At the r2SCAN+rVV10 level, LiLuCl₄ (P2/c, monoclinic) shows an E_f of -2.45 eV atom⁻¹.

According to r2SCAN+rVV10, C₁₄H₁₈Cl₄MoN₂ (C2/m, monoclinic) has an energy separation between the spin-up and spin-down valence band maxima of 1.32 eV and a conduction band edge splitting ΔE_c between spin channels of 0.82 eV.

At the r2SCAN+rVV10 level, K₂Cd(SeCN)₄·2H₂O (C2/c, monoclinic) shows an elastic constant C46 of -1.9 GPa.

At the HSE06 level, RuOF₂ (P2₁/c, monoclinic) shows a calculated E_g^dir of 2.13 eV.